Computed values

## magnesium zirconate (MgZrO3) [R-3, rhombohedral], (20-25) facet
r2SCAN meta-GGA results
surface energy per unit area: 1.30 J m-2

## Si2Te2SeS [C2, monoclinic], (110) facet
r²SCAN+rVV10 results
surface energy per unit area: 0.49 J m-2

## lithium borocarbide (LiBC) [P6_3/mmc, hexagonal], (0001) facet
r²SCAN+rVV10 results
surface energy per unit area: 1.42 J m-2

## GaCuLi4Se4 [P2_1/m, monoclinic], (201) facet
r2SCAN meta-GGA results
surface energy per unit area: 0.35 J m-2

## calcium indate (CaIn2O4) [P4_122, tetragonal], (001) facet
r2SCAN meta-GGA results
surface energy per unit area: 1.17 J m-2

## BiSr4LiTe3 [Pmmn, orthorhombic], (012) facet
r²SCAN+rVV10 results
surface energy per unit area: 0.62 J m-2

## NaAlO2 [Pna21], (011) surface
r2SCAN meta-GGA results
surface energy per unit area: 1.47 J m-2

## MnVP [P-62m, hexagonal], (131) facet
r²SCAN+rVV10 results
surface energy per unit area: 1.95 J m-2

## Co2YSi2 [I4/mmm, tetragonal], (104) facet, no spin
r2SCAN meta-GGA results
surface energy per unit area: 2.00 J m-2

## ScTi3N4 [Cmmm], (010) surface
r2SCAN meta-GGA results
surface energy per unit area: 1.45 J m-2

## ScAg3 [I4/mmm], (001) surface
r2SCAN meta-GGA results
surface energy per unit area: 1.33 J m-2

## HfTi3S6 [R-3], (11-26) surface
r²SCAN+rVV10 results
surface energy per unit area: 0.89 J m-2

## Al5Co6Y7 [Pmn2_1, orthorhombic], (012) facet
r2SCAN meta-GGA results
surface energy per unit area: 1.28 J m-2

## Cu2La2SrO7 [I4mm, tetragonal], (101) facet
r2SCAN meta-GGA results
surface energy per unit area: 1.30 J m-2

## Pd13Si2 [P-1, triclinic], (111) facet
r2SCAN meta-GGA results
surface energy per unit area: 1.51 J m-2

## Ta2CP [P6_3/mmc, hexagonal], (20-21) facet
r2SCAN meta-GGA results
surface energy per unit area: 2.15 J m-2

## Ni2MoTa3 [Fmm2, orthorhombic], (111) facet, no spin
r2SCAN meta-GGA results
surface energy per unit area: 2.95 J m-2

## SnHf2 [P6_3/mmc, hexagonal], (11-20) facet
r2SCAN meta-GGA results
surface energy per unit area: 1.37 J m-2

## CrB-type YSi [Cmcm], (010) surface
r2SCAN meta-GGA results
surface energy per unit area: 1.09 J m-2

## HfGe2Se2 [P4/nmm, tetragonal], (001) facet
r²SCAN+rVV10 results
surface energy per unit area: 0.20 J m-2

## Ca4Ba3H12Cl2 [P-6, hexagonal], (11-20) facet
r2SCAN meta-GGA results
surface energy per unit area: 0.47 J m-2

## AlY3O6 [Cmc2_1, orthorhombic], (221) facet
r2SCAN meta-GGA results
remark: may be polar
surface energy per unit area: 1.33 J m-2

## BeReLaB3 [Pbam, orthorhombic], (010) facet
r2SCAN meta-GGA results
surface energy per unit area: 1.97 J m-2

## Gd2LiNaSi4N8 [Pca2_1, orthorhombic], (012) facet
r2SCAN meta-GGA results
remark: may be polar
surface energy per unit area: 1.80 J m-2

## orthorhombic cesium lead bromide, (121) facet
r²SCAN+rVV10 results
remark: perhaps lowered by a distortion
surface energy per unit area: 0.23 J m-2

## CrScCoO4 [Imma, orthorhombic], (110) facet
r2SCAN meta-GGA results
remark: may be polar
surface energy per unit area: 1.49 J m-2

## Ni5TiTe2 [I4/mmm, tetragonal], (001) facet, no spin
r2SCAN meta-GGA results
surface energy per unit area: 0.08 J m-2

## Bi2Nb3S6 [P63/mcm], (0001) surface
r2SCAN meta-GGA results
surface energy per unit area: 0.40 J m-2

## Zn2Mg4As2Te3 [R-3m, rhombohedral], (0001) facet
r²SCAN+rVV10 results
surface energy per unit area: 0.71 J m-2

## Pt3Ho7 [P6_3mc, hexagonal], (10-10) facet
r2SCAN meta-GGA results
surface energy per unit area: 1.09 J m-2

## TiAlBiPbO6 [R3m, rhombohedral], (11-20) facet
r2SCAN meta-GGA results
surface energy per unit area: 0.83 J m-2

## Ta2Sn2O7 [C2/c, monoclinic], (31-1) facet
r²SCAN+rVV10 results
surface energy per unit area: 0.87 J m-2